Calculated properties

Within r²SCAN on HSE06 geometries, Al on Si's site next to C on Si's site in 3C-SiC (space group F-43m) (3C polytype, charge 0, spin 1/2, about Cs symmetry, nucleus: C with 4 Si at 1.88 to 1.89 Å, 2.98 Å from the atom with the most spin, mean of 2 alike) (remark: in a test radical the isotropic part was over 25% off the all-electron value) is found to have a carbon-13 contact hyperfine coupling of 11.3 MHz and a dipolar part of the ¹³C hyperfine interaction, (A∥ − A_iso)/2 of 5.91 MHz.